{"compound": "Ba2PI", "space_group": "R-3m, No. 166", "method": "r2SCAN", "elastic shear modulus [GPa]": 16, "Young modulus [GPa]": 39}
{"compound": "Cd2TeSe", "space_group": "Pmc2_1, No. 26", "method": "r²SCAN+rVV10", "elastic shear modulus [GPa]": 13, "Young modulus [GPa]": 37}
{"compound": "AgMgCdInTe4", "space_group": "I-4, No. 82", "method": "r²SCAN+rVV10", "elastic shear modulus [GPa]": 13, "Young modulus [GPa]": 36}
{"compound": "V3MnGa2N2", "space_group": "P63/mmc", "method": "r2SCAN", "elastic shear modulus [GPa]": 100, "Young modulus [GPa]": 248}
{"compound": "Co2SnGe", "space_group": "P-6m2, No. 187", "method": "r2SCAN", "elastic shear modulus [GPa]": 57, "Young modulus [GPa]": 152}
{"compound": "CrIrO6", "space_group": "R-3", "method": "r2SCAN", "elastic shear modulus [GPa]": 89, "Young modulus [GPa]": 196}
{"compound": "MgReN3", "space_group": "C2/c, No. 15", "method": "r2SCAN", "elastic shear modulus [GPa]": 15, "Young modulus [GPa]": 38}
{"compound": "GdBiO3", "space_group": "P6_3/mmc, No. 194", "method": "r2SCAN", "elastic shear modulus [GPa]": 44, "Young modulus [GPa]": 119}
{"compound": "Mn3Si2O10", "space_group": "Pnnm", "method": "r²SCAN+U", "elastic shear modulus [GPa]": 163, "Young modulus [GPa]": 409}
{"compound": "TlRuO3", "space_group": "R-3, No. 148", "method": "r2SCAN", "elastic shear modulus [GPa]": 20, "Young modulus [GPa]": 49}
{"compound": "Ti8Cr4InSn3", "space_group": "P-43m, No. 215", "method": "r2SCAN", "elastic shear modulus [GPa]": 54, "Young modulus [GPa]": 139}
{"compound": "Al2(N3)3N", "space_group": "R-3m, No. 166", "method": "r2SCAN", "elastic shear modulus [GPa]": 2, "Young modulus [GPa]": 7}
{"compound": "Hf2Co3Al", "space_group": "P-3m1, No. 164", "method": "r2SCAN", "elastic shear modulus [GPa]": 95, "Young modulus [GPa]": 240}
{"compound": "CeCuSe2", "space_group": "P2_1/c, No. 14", "method": "r2SCAN", "elastic shear modulus [GPa]": 34, "Young modulus [GPa]": 86}
{"compound": "K2BaSnTe4", "space_group": "I-42m, No. 121", "method": "r²SCAN+rVV10", "elastic shear modulus [GPa]": 6, "Young modulus [GPa]": 16}
{"compound": "YTh4CoPd14", "space_group": "C2/m, No. 12", "method": "r2SCAN", "elastic shear modulus [GPa]": 51, "Young modulus [GPa]": 136}
{"compound": "Rb2LuIrO6", "space_group": "Fm-3m, No. 225", "method": "r2SCAN", "elastic shear modulus [GPa]": 82, "Young modulus [GPa]": 204}
{"compound": "LiB2C5N", "space_group": "Amm2, No. 38", "method": "r2SCAN", "elastic shear modulus [GPa]": 100, "Young modulus [GPa]": 240}
{"compound": "Nb7O17", "space_group": "C2/c", "method": "r2SCAN", "elastic shear modulus [GPa]": 63, "Young modulus [GPa]": 164}
{"compound": "Sc3TiN4", "space_group": "Cmmm, No. 65", "method": "r2SCAN", "elastic shear modulus [GPa]": 183, "Young modulus [GPa]": 436}
{"compound": "NiMo6Te6", "space_group": "C2/m, No. 12", "method": "r²SCAN+rVV10", "elastic shear modulus [GPa]": 18, "Young modulus [GPa]": 46}
{"compound": "Ti2W2C3", "space_group": "R-3m, No. 166", "method": "r2SCAN", "elastic shear modulus [GPa]": 171.4, "Young modulus [GPa]": 432}
{"compound": "Ga7Al4As11", "space_group": "R3m, No. 160", "method": "r2SCAN", "elastic shear modulus [GPa]": 47, "Young modulus [GPa]": 116}
{"compound": "NaLiMn2As2", "space_group": "P4/nmm, No. 129", "method": "r2SCAN", "elastic shear modulus [GPa]": 29, "Young modulus [GPa]": 71}
{"compound": "ScClF6", "space_group": "Cmcm, No. 63", "method": "r2SCAN", "elastic shear modulus [GPa]": 17, "Young modulus [GPa]": 41}
{"compound": "CoNi8", "space_group": "I4/mmm, No. 139", "method": "r2SCAN", "elastic shear modulus [GPa]": 111, "Young modulus [GPa]": 285}
{"compound": "LaTh2", "space_group": "P-3m1, No. 164", "method": "r²SCAN+rVV10", "elastic shear modulus [GPa]": 31, "Young modulus [GPa]": 74.5}
{"compound": "Mg3Ni2Fe7O15F", "space_group": "R3m, No. 160", "method": "r2SCAN", "elastic shear modulus [GPa]": 64, "Young modulus [GPa]": 169}
{"compound": "Cr2TiO6", "space_group": "P2_1, No. 4", "method": "r²SCAN+U", "elastic shear modulus [GPa]": 113, "Young modulus [GPa]": 292}
{"compound": "CdFe2Te4", "space_group": "P21", "method": "r2SCAN", "elastic shear modulus [GPa]": 9, "Young modulus [GPa]": 25}
{"compound": "LaCoB4", "space_group": "Pbam, No. 55", "method": "r2SCAN", "elastic shear modulus [GPa]": 120, "Young modulus [GPa]": 293}
{"compound": "Cs3CdO2(NO3)", "space_group": "P-1, No. 2", "method": "r2SCAN", "elastic shear modulus [GPa]": 6, "Young modulus [GPa]": 16}